Q: What does r²SCAN+rVV10 give for a surface W atom (bonded to 10 W, and to N of the adsorbate; 0.1 Å above the adsorbate-free surface's top heavy atom; one of 2 alike) beside intact adsorbed imidazole on bare (110)-oriented tungsten surface (0.88 nm⁻² coverage)?
A: The min. W-W bond distance is 2.67 Å, the max. W-W bond distance is 3.19 Å and the W–N bond length to the adsorbate is 2.14 Å.